First-principles data

* UPt (space group Cmcm), (112) surface: DFT (r2SCAN) E_surf 1.33 J/m^2
* Mn₃Pt(0001) surface (space group P6₃/mmc): DFT (r2SCAN) E_surf 1.62 J/m^2
* Y2Co15Ga2 (space group R-3m), (12-32) surface: DFT (r2SCAN) E_surf 2.05 J/m^2
* PbSnTe₂(10-14) surface (space group R-3m): DFT (r2SCAN) E_surf 0.21 J/m^2
* InSbSn₂(1 1 2) surface (space group I-42d): r2SCAN+rVV10 E_surf 0.53 J/m^2
* B₄CaFe₄(1 1 0) surface (space group P4₂/n): DFT (r2SCAN) E_surf 2.08 J/m^2
* Ga₂Mg₇Pd₂(2 2 1) surface (space group C2/m): DFT (r2SCAN) E_surf 0.91 J/m^2
* NbGaSi (space group Fdd2), (110) surface: DFT (r2SCAN) E_surf 1.80 J/m^2
* Se₃SnZr(1 0 1) surface (space group Pnma): r2SCAN+rVV10 E_surf 0.25 J/m^2
* Ba₁₁LuO₁₆Sr₄(3 0 1) surface (space group I4/mmm): DFT (r2SCAN) E_surf 0.53 J/m^2
* wurtzite MgS(10-10) surface: r2SCAN+rVV10 E_surf 0.73 J/m^2
* kingstonite (Rh3S4) (space group C2/m), (001) surface: DFT (r2SCAN) E_surf 0.98 J/m^2
* Ga₃NO₃(10-10) surface (space group R-3m): DFT (r2SCAN) (remark: may be polar) E_surf 2.34 J/m^2
* ScSiV(0 0 1) surface (space group Pmmn): r2SCAN+rVV10 E_surf 1.31 J/m^2
* FeIrO4 (space group I41md), (100) surface: DFT (r2SCAN) E_surf 1.20 J/m^2
* OSc₂Zn(21-34) surface (space group R-3m): DFT (r2SCAN) E_surf 1.30 J/m^2
* GeHf₃N₂(20-21) surface (space group P6₃/mmc): DFT (r2SCAN) E_surf 1.76 J/m^2
* NbTaW(0 0 1) surface (space group Fmm2): DFT-PBEsol E_surf 2.58 J/m^2
* S₄Ta₃(11-20) surface (space group P6₃/m): DFT (r2SCAN) E_surf 0.93 J/m^2
* FeGeSc(20-21) surface (space group P-62m): DFT (r2SCAN) E_surf 1.60 J/m^2
* CaIn₂Pd(0 1 0) surface (space group Cmcm): DFT (r2SCAN) E_surf 0.76 J/m^2
* Mn5Fe5Ga2 (space group Cm), (31-2) surface: DFT (r2SCAN) E_surf 1.78 J/m^2
* Cu₂O₂Sr(1 0 3) surface (space group I4₁/amd): r2SCAN+rVV10 E_surf 1.08 J/m^2
* AgCuGeTe₄Zn(1 0 1) surface (space group I-4): DFT (r2SCAN) E_surf 0.35 J/m^2